DFT results

[r2SCAN+rVV10] clean Si(001)-2×1, strained by −3.0% in its plane, neutral N atom on Si's site, 2.22 nm² cell (remark: includes a rearrangement of the surface): average distance from the nitrogen atom in the uppermost atomic layer to the host atoms bonded to it = 1.80 Å, mean N–host bond length in the third atomic layer (between the dimer rows) = 1.81 Å, mean N–host bond length in the third atomic layer (under a dimer row) = 1.93 Å, average length of the N–host bonds in the fourth atomic layer, in the trough between dimer rows = 1.82 Å, average N bond length to host neighbours, layer 4 (under a dimer row) = 1.80 Å, average bond length between a N atom in the sixth atomic layer and its host neighbors = 1.98 Å